Formula & Space group & Case & Method & Calculated largest gap near EF [eV] & Calculated electronic gap between occupied and empty levels [eV] \\
\hline
RaPo & Fm3̄m & Pb_Ra, 1 in 16 & HSEsol & 2.253 & 2.253 \\